First-principles data

Compound  Symmetry  Method  Computed energy gap [eV]
SnPtS4  P2/m, No. 10  HSE06@PBE  1.32